Computed values

[HSE06] CsBi2F7 (Cmmm), +1.5% uniaxial strain along [001]: computed band gap = 4.80 eV
[HSE12s] Al₂Ga₂La (Fmmm): computed band gap = 0.00 eV
[HSE06] In₂N₄SnZn (I4̄), in the ZnGa₂SnN₄ lattice: computed band gap = 1.33 eV
[B3LYP] AuF₆O₂ (P1̄), under 4 GPa pressure: computed band gap = 2.53 eV